Calculated properties

crystal  space group  system  functional  result
Be3HgTe4  P-43m  -3% biaxial strain in the (110) plane  B3PW91  theoretical Eg 1.9 eV
monoclinic La2AlGe  C2, no. 5  -  PET-MAD-S 1.6 (machine-learned potential)  maximum phonon frequency at Γ (simulation cell) 232.8 cm^-1